Simulation summary

Formula	Method	Remark	ΔEf [eV per atom]	measured
2H β-GaSe	GGA-PBEsol	doubtful: it includes the strain energy of another functional's geometry	-0.6	GaSe (phase not stated): formation enthalpy = -0.824 eV/atom (298 K)